First-principles data

According to r2SCAN meta-GGA, Pt6MoTa (space group No. 25) has a ρλ figure of merit along the worst transport axis of 54.2 ×10⁻¹⁶ Ω m².

According to r2SCAN meta-GGA, Sc3Nb3Ru10B4 (space group Amm2) has a ρλ figure of merit along the worst transport axis of 24.1 ×10⁻¹⁶ Ω m².